Cu2O doped to 10^19.6 cm⁻³ with lithium and grown at 900 °C in 10^0 bar of hydrogen with the anion chemical potential a fraction 0 of the way from the anion-poor to the anion-rich limit by VASP (PBEsol) (remark: hydrogen from H2 or its compound with the anion, whichever gives it the lower chemical potential) → acceptor ionisation energy 0.145 eV
crystal of GaN with magnesium doping of 10^15 per cm³, thermally annealed at 800 °C following 800 °C growth at anion share 1 under hydrogen at 10^0 bar by HSE (33% exact exchange) (remark: hydrogen from H2 or its compound with the anion, whichever gives it the lower chemical potential) → acceptor ionisation energy 0.461 eV